DFT results

In2O3 in the amorphous state, In atom (bonded to 6 O at 2.08 to 2.57 Å), quenched structure 4, no defects by r2SCAN with semicore states (remark: such values missed their lab check, which had only other elements; a learned potential made the glass) → quadrupole coupling C_Q of ¹¹⁵In -222 MHz
non-crystalline In–Ga–Zn oxide with [In]:[Ga]:[Zn] = 1:1:4, O atom (neighbours Zn at 1.96 Å (which has 4 O), Zn at 1.98 Å (4 O), Zn at 2.02 Å (4 O), Zn at 2.07 Å (5 O)), pristine, quenched model 4, 1 eV broadening, energies calibrated against the measured ZnO peak by r2SCAN with a full core hole (remark: not checked against measurements; a learned potential made the glass) → peak cross-section of the O K-edge absorption (1st of 4 peaks) 1.07 Mb, peak cross-section of the O K-edge absorption (2nd of 4 peaks) 0.81 Mb, peak cross-section of the O K-edge absorption (3rd of 4 peaks) 0.62 Mb, peak cross-section of the O K-edge absorption (4th of 4 peaks) 0.38 Mb